SiH(NMe2)3 adsorbed on 4H-SiC(0001), with one OH on each top Si atom, molecular adsorption, coverage 1.02 nm⁻²
functional: rev-vdW-DF2//r2SCAN+rVV10
remark: not checked against measurements; an idealized termination
E_ad (negative values indicate attraction to the surface): -0.52 eV